First-principles data

Task: estimate the r²SCAN+U+rVV10 result for the (0001) surface of MnCrTiO7 in P-3.
Answer: surface energy 0.16 J/m²

Task: estimate the r2SCAN result for the (31-4) surface of LaCoSi3 in C2/m (no spin).
Answer: surface energy 1.22 J/m²

Task: estimate the r2SCAN result for the (100) surface of AlGaO3 in Pna21.
Answer: surface energy 1.73 J/m²

Task: estimate the r2SCAN result for the (011) surface of Al6MgSiP8 in Pm.
Answer: surface energy 0.94 J/m²

Q: What does r2SCAN give for the (112) surface of NbCu3O4 in I-42m (remark: perhaps lowered by a distortion)?
A: The surface energy is 0.32 J/m².

Q: What does r2SCAN give for the (20-1) surface of Gd2V2O2Se3 in C2/m?
A: The surface energy is 0.82 J/m².

Task: estimate the r2SCAN result for the (103) surface of Bi2Pd2Sr in P4/nmm.
Answer: surface energy 0.64 J/m²

Q: What does r2SCAN give for the (0001) surface of GdKN2H2 in R-3m (remark: may be polar)?
A: The surface energy is 0.90 J/m².

Q: What does r²SCAN+rVV10 give for the (11-20) surface of GaScTe3 in R3m?
A: The surface energy is 0.60 J/m².

Q: What does r2SCAN give for the (101) surface of SnPb19O20 in P4?
A: The surface energy is 0.30 J/m².

Q: What does r2SCAN give for the (0001) surface of TaCo in R-3m?
A: The surface energy is 2.66 J/m².

Task: estimate the r²SCAN+rVV10 result for the (11-29) surface of TeF6 in R-3.
Answer: surface energy 0.13 J/m²

Q: What does r2SCAN give for the (310) surface of In2Mg13PbAg4Te20 in I-4 (remark: may be polar)?
A: The surface energy is 0.37 J/m².

Task: estimate the r2SCAN result for the (011) surface of Zn2P2S6 in C2/m.
Answer: surface energy 0.14 J/m²

Q: What does r2SCAN give for the (011) surface of Sn2InCuCo2Ta2Ti in Imm2 (spin polarisation off) (remark: may be polar)?
A: The surface energy is 2.20 J/m².

Task: estimate the r²SCAN+rVV10 result for the (01-1) surface of CuC12As4N12F31 in P1 (remark: perhaps lowered by a distortion).
Answer: surface energy 0.20 J/m²